Simulation summary

1. SnPb2Ge3Se6, free-standing 2D crystal: SevenNet-l3i5 (machine-learned potential) enthalpy of mixing from the two-dimensional end members SnGeSe2 and PbGeSe2 of the same structure type -1.440 meV/atom